{"formula": "La3Rh2Y2", "sg": "C2/m, no. 12", "xc": "DFT-r2SCAN", "5d-projected local density of states at the Fermi level per eV per lanthanum atom": 0.92, "4f-projected local density of states at the Fermi level per eV per lanthanum atom": 0.10, "4d-projected local density of states at the Fermi level per eV per yttrium atom": 0.93, "4d-projected local density of states at the Fermi level per eV per rhodium atom": 0.19}
{"formula": "CrNb2Te6", "sg": "P-1", "xc": "r2SCAN+rVV10", "4d-projected local density of states at the Fermi level per eV per niobium atom": 0.85, "3d-projected local density of states at the Fermi level per eV per chromium atom": 0.19, "5s-projected local density of states at the Fermi level per eV per tellurium atom": 0.005, "5p-projected local density of states at the Fermi level per eV per tellurium atom": 0.21}
{"formula": "Gd3Pt4", "sg": "R-3, no. 148", "xc": "DFT-r2SCAN", "5d-projected local density of states at the Fermi level per eV per gadolinium atom": 0.43, "4f-projected local density of states at the Fermi level per eV per gadolinium atom": 0.017, "5d-projected local density of states at the Fermi level per eV per platinum atom": 0.10}
{"formula": "Co2Sn4Y3", "sg": "C2/m, no. 12", "xc": "DFT-r2SCAN", "4d-projected local density of states at the Fermi level per eV per yttrium atom": 0.52, "3d-projected local density of states at the Fermi level per eV per cobalt atom": 0.79, "5s-projected local density of states at the Fermi level per eV per tin atom": 0.016, "5p-projected local density of states at the Fermi level per eV per tin atom": 0.19}
{"formula": "BaPtSiSr", "sg": "R3m, no. 160", "xc": "r2SCAN+rVV10", "5d-projected local density of states at the Fermi level per eV per barium atom": 0.94, "4d-projected local density of states at the Fermi level per eV per strontium atom": 0.73, "5d-projected local density of states at the Fermi level per eV per platinum atom": 0.47, "3p-projected local density of states at the Fermi level per eV per silicon atom": 0.95}
{"formula": "neodymium diselenide", "sg": "P4/nmm, no. 129", "xc": "DFT-r2SCAN", "5d-projected local density of states at the Fermi level per eV per neodymium atom": 0.048, "4p-projected local density of states at the Fermi level per eV per selenium atom": 0.18}
{"formula": "As2Co6MgP2", "sg": "Amm2, no. 38", "xc": "DFT-r2SCAN", "3d-projected local density of states at the Fermi level per eV per cobalt atom": 0.51, "4s-projected local density of states at the Fermi level per eV per arsenic atom": 0.017, "4p-projected local density of states at the Fermi level per eV per arsenic atom": 0.17, "3p-projected local density of states at the Fermi level per eV per phosphorus atom": 0.14}
{"formula": "Ni2PdS4", "sg": "Fd-3m, no. 227", "xc": "DFT-r2SCAN", "3d-projected local density of states at the Fermi level per eV per nickel atom": 0.48, "4d-projected local density of states at the Fermi level per eV per palladium atom": 0.43, "3p-projected local density of states at the Fermi level per eV per sulfur atom": 0.38}
{"formula": "Ti2NiPtCu2Al2", "sg": "P-4m2", "xc": "DFT-r2SCAN", "3d-projected local density of states at the Fermi level per eV per titanium atom": 0.87, "3d-projected local density of states at the Fermi level per eV per nickel atom": 0.32, "5d-projected local density of states at the Fermi level per eV per platinum atom": 0.19, "3d-projected local density of states at the Fermi level per eV per copper atom": 0.16, "3p-projected local density of states at the Fermi level per eV per aluminum atom": 0.22}
{"formula": "Al2BaCu3", "sg": "Cmcm, no. 63", "xc": "DFT-r2SCAN", "5d-projected local density of states at the Fermi level per eV per barium atom": 0.83, "3d-projected local density of states at the Fermi level per eV per copper atom": 0.10, "3p-projected local density of states at the Fermi level per eV per aluminum atom": 0.50}
{"formula": "Hf2ZrNbO", "sg": "P4/mmm", "xc": "DFT-r2SCAN", "5d-projected local density of states at the Fermi level per eV per hafnium atom": 0.43, "4d-projected local density of states at the Fermi level per eV per zirconium atom": 0.46, "4d-projected local density of states at the Fermi level per eV per niobium atom": 0.82, "2p-projected local density of states at the Fermi level per eV per oxygen atom": 0.025}
{"formula": "Rh2ScSi", "sg": "I4/mmm, no. 139", "xc": "DFT-r2SCAN", "3d-projected local density of states at the Fermi level per eV per scandium atom": 0.21, "4d-projected local density of states at the Fermi level per eV per rhodium atom": 0.27, "3p-projected local density of states at the Fermi level per eV per silicon atom": 0.22}